- LuHSe [P-6m2]: r2SCAN hole effective mass in the ab plane 0.16 m_e, m*_h,∥c 0.91 m_e
- cadmium indium vanadium chloride (CdInVCl6) [C2]: r2SCAN+U+rVV10 hole effective mass at 5° from the normal to the ab plane 0.67 m_e, hole mass 5° off the a-axis 1.0 m_e, m_h* along b 2.6 m_e
- lanthanum indium sulfide (La3InS6) [P21212]: r2SCAN m_h* along b 0.62 m_e, m*_h,a 3.0 m_e, m*_h,∥c 3.1 m_e
- C20H28Na2O26Zn [C2/m]: r2SCAN+rVV10 m*_h,a 1.5 m_e
- Pb2SICl [P3m1]: r2SCAN+rVV10 hole effective mass in the ab plane 1.2 m_e, m*_h,∥c 1.3 m_e
- KNbTeO6 [Ima2]: r2SCAN m*_h,∥c 1.5 m_e, m_h* along b 4.2 m_e, m*_h,a 6.0 m_e
- C14H14O2S2 [C2/c]: r2SCAN+rVV10 hole mass 2° off the a-axis 1.9 m_e, m_h* along b 6.4 m_e, hole effective mass at 2° from the normal to the ab plane 14 m_e
- rubidium lanthanum actinium telluride (Rb3LaAc2Te6) [C2/m]: r2SCAN+rVV10 m*_h,a 0.65 m_e, m_h* along b 0.65 m_e, effective mass of holes along c* 2.5 m_e
- Ba2SeS [Pmmn]: r2SCAN+rVV10 m_h* along b 0.43 m_e, m*_h,a 1.7 m_e, m*_h,∥c 1.8 m_e
- SrAlO(BO3) [Pccn]: r2SCAN m_h* along b 4.6 m_e, m*_h,a 8.5 m_e, m*_h,∥c 32 m_e
- K2CdBiH [P21/m]: r2SCAN+rVV10 m_h* along b 0.14 m_e, m*_h,a 18 m_e
- cesium lead nickel fluoride (CsPbNiF6) [P312]: r2SCAN+U hole effective mass in the ab plane 5.2 m_e
- K2UO2Br4 [C2/m]: r2SCAN+rVV10 m*_h (19° off [101]) 0.79 m_e, m_h* along b 31 m_e
- SbP2O6F [C2/c]: r2SCAN m_h* (11° from c) 0.94 m_e, effective mass of holes at 11° to the bc-plane normal 3.2 m_e, m_h* along b 11 m_e
- BaCoRhO6 [P1]: r2SCAN+U effective mass of holes at 14° to the bc-plane normal 5.2 m_e, effective mass of holes at 13° to the b-axis 7.3 m_e, m_h* (18° from c) 14 m_e
- SrBr2·H2O [Pnma]: r2SCAN m*_h,a 1.0 m_e, m_h* along b 2.4 m_e, m*_h,∥c 5.2 m_e
- C18H14O4S3 [P21]: r2SCAN+rVV10 m_h* along b 26 m_e
- rubidium potassium lithium hydride (RbK2LiH4) [Cmcm]: r2SCAN m*_h,a 3.4 m_e, m*_h,∥c 7.5 m_e, m_h* along b 9.4 m_e
- MgFeVMo3O14 [P21]: r2SCAN+U m*_h (10° off [10−1]) 17 m_e, m_h* along b 25 m_e, m*_h (8° off [101]) 38 m_e
- cesium barium lanthanum chloride (CsBaLaCl6) [P-31c]: r2SCAN+rVV10 hole effective mass in the ab plane 18 m_e, m*_h,∥c 7.0 m_e
- lead tungsten oxide (Pb3WO6) [P21/c]: r2SCAN+rVV10 m*_h (9° off [10−1]) 1.2 m_e, m*_h (5° off [101]) 2.5 m_e, m_h* along b 2.5 m_e
- cesium zirconium molybdenum oxide (Cs2ZrMo3O12) [C2/c]: r2SCAN m_h* along b 6.0 m_e, m*_h,∥c 14 m_e
- CrSn(BO3)2 [P-1]: r2SCAN+U effective mass of holes at 5° to the bc-plane normal 15 m_e, m_h* (13° from c) 39 m_e
- calcium zirconium vanadium oxide (CaZrV2O8) [I-4m2]: r2SCAN hole effective mass in the ab plane 3.8 m_e, m*_h,∥c 7.7 m_e